{"formula": "(110) tetragonal Y3Cu surface", "sg": "P4/mmm", "case": "12.2 Å thin film", "xc": "DFT-LDA", "mean density of states in a window of roughly ±0.2 eV centred on EF [states/eV per atom]": 1.525}
{"formula": "Cs2H2SSe", "sg": "P-1", "xc": "PBE0", "median optical transition energy E_med [eV]": 9.681}